Simulation summary

pristine molybdenum (110) substrate, surface Mo atom (bonded to 10 Mo, and to 2 C of the adsorbate; 0.1 Å above the adsorbate-free surface's top heavy atom; one of 2 alike) beside intact adsorbed HfCp2Me2, coverage 0.89 per nm² by RPBE ΔSCF on r2SCAN+rVV10 geometries (remark: its lab check passed, but had no case like this; partly dissociated, with a bond stretched by over 18%; at best metastable, as a reacted form is lower) -> Mo 3d5/2 XPS peak position on a Fermi-referenced binding-energy scale calibrated with one measured line 227.85 eV, Mo 3d5/2 BE shift from the substrate signal -0.05 eV
elemental rhodium (Fm$\bar{3}$m), Re substituting for Rh at the unstable stacking fault for 1/6[11$\bar{2}$] slip on (111) by PBEsol on r2SCAN geometries (remark: not checked against measurements) -> ΔE$_{seg}$ (site adjacent to the fault plane, nearest position, negative = segregation favored) 0.100 eV, segregation energy at the lowest-energy site near the fault (negative = bound) -0.106 eV
gaseous trimethyl(pyrrolidino)silane (SiMe3(NC4H8)), C atom (bonded to 2 H and 2 C; one of 2 alike), isolated molecule by r2SCAN ΔSCF on r2SCAN+rVV10 geometries -> C 1s core ionization energy (vacuum-level reference, calibrated using one measured peak) 290.39 eV, C 1s XPS peak shift in binding energy, referenced to C with 4 bonded H neighbours in CH$_4$ vapour -0.45 eV, C 1s BE shift, initial-state part (reference: C bonded to 4 H in gas-phase CH$_4$) 0.45 eV, screening term in ΔE$_B$(C 1s) relative to C bound to 4 H in CH$_4$(g) -0.90 eV
Ir(cyclo[CCHCHCHCH]) adsorbed on Si-terminated IrSi(011) (axes b < a < c) by rev-vdW-DF2 -> d(Ir_ads–Si_surf), shortest 2.35 Å, shortest bond from adsorbate Ir to surface Ir 2.79 Å, d(C_ads–Si_surf), shortest 1.96 Å, maximum Ir–C bond distance in the adsorbate 2.37 Å, longest C-C bond length in the adsorbate 1.45 Å
periclase (magnesium monoxide), substitutional lithium on the magnesium site ($\mathrm{Li_{Mg}}$), charge -1, no free-carrier scattering, 1e20 defects/cm³ by r2SCAN + T-matrix and Boltzmann transport (remark: this method missed its lab check on dopants that give free carriers; the defect's scattering is probably a little low) -> phonon thermal conductivity at 200 K 78.4 W/m·K, phonon thermal conductivity at 400 K 35.9 W/m·K, phonon thermal conductivity at 600 K 22.8 W/m·K
metal-insulator-metal stack of monoclinic (010) HfO$_2$ with (001) TiN electrodes and an additional oxygen dose of 3.7 × 10¹⁴ atoms/cm², O atom (bonded to 3 Hf at 2.00 to 2.13 Å; 2.8 Å from the defect's centre; 4.2 Å into the monoclinic HfO2(010) from the electrode's outer plane) at F on O's site (2.0 Å into the monoclinic HfO2(010) from the electrode's outer plane) in a stack by r2SCAN (remark: one small model of the interface) -> Bader charge on O in the ground state -1.32 e, occupancy gain of the atom carrying the core hole (states within about ±1 eV of E$_F$) 0.00
isolated slab with 5 metal-atom layers built from bulk P21/c HfO$_2$ in the ($\bar{1}$11) orientation, with 3 NH3 taken up on each face per 44 Å² cell by one-shot HSE06 on r2SCAN+rVV10 orbitals and geometries (remark: not checked against measurements; sensitive to the arrangement of H) -> ionisation potential shift relative to the clean slab (measured from the bulk valence band maximum, averaged over the two faces) -2.81 eV
gas-phase dissociative ionization e⁻ + Si(NMe2)(OMe)2 → Si(NMe2)(OMe) + OCH3⁺ (rearranged) + 2 e⁻ by PBE0-D3(BJ)//ωB97X-D3(BJ) (remark: not checked against measurements) -> thermodynamic energy threshold E$_{thr}$ at 0 K 10.06 eV